Computed values

r2SCAN gives BaIr2P2 (space group I4/mmm) an average interband ε₂ between 800 and 2500 nm of 8.5.
r2SCAN predicts that SrNi₄C₂ (space group Cmmm, No. 65) has an average interband ε₂ between 800 and 2500 nm of 35.
r2SCAN predicts that Pd₆CuAg₂ (space group C2/m, No. 12) has an average interband ε₂ between 800 and 2500 nm of 50.
r2SCAN gives Sc₆AlAs₂Se₃ (space group C2/m, No. 12) an average interband ε₂ between 800 and 2500 nm of 16.